Computed values

* amorphous Ga-Zn oxide (Ga:Zn = 1:2), Ga atom (bonded to 4 O; 2.29 Å from the defect) at interstitial H (charge -1; as a hydroxyl; nearest metals Ga at 2.3 Å, Zn at 2.4 Å, Ga at 2.7 Å, Ga at 2.8 Å and Zn at 2.9 Å): LAK on r2SCAN geometries (remark: such values missed their lab check; a learned potential made the glass; metals trap two of the electrons, and in HSE06 such forms are almost never as stable as charge +1) C_Q(⁷¹Ga) 21.3 MHz